DFT results

| compound | symmetry | system | method | remark | result |
|---|---|---|---|---|---|
| La8 O32 Si1 Ta6 W1 (011) surface | P1 | - | r2SCAN | - | surface formation energy 1.0 J/m^2 |
| MnFe6Co | P4/mmm | (102) surface | r2SCAN | - | surface formation energy 2.5 J/m^2 |
| Na5Ca4V4O17 | I-4 | - | r2SCAN+U | the magnetic order is undecided | largest atomic magnetic moment 0.84 Bohr magnetons; saturation magnetisation μ_0M_s 0.03 T; energy of the lowest non-ferromagnetic order relative to the ferromagnetic state -1 meV per magnetic atom |
| Al12 I1 O24 Sb1 Sr8 | P-43m | - | r2SCAN | - | magnetic moment 0.0 μB per atom |
| SiO2 (silicon dioxide) | Pm-3m | H(i) defect | derived from the study of a defect (r2SCAN, against HSE06's band edges), and from the study of self-trapping (r2SCAN, with the carrier's self-interaction removed) | - | energy to replace an electron hole with H⁺ -0.86 eV |
| Ca5Pt2 | R-3m | - | r2SCAN | - | shear modulus μ 8 GPa; elastic modulus 21 GPa |
| Ag2 Cs2 P5 Rb11 | P63/mmc | neutral Vac(Ag) defect | r2SCAN+rVV10 | - | change in net spin moment caused by a single vacancy 1 Bohr magnetons |
| GaVO4 (gallium vanadate) | P-1 | - | r2SCAN+U | - | crystallographic density Dx 4.08 g/cm3; energy above the lowest-energy combination of other phases -20 meV atom⁻¹ |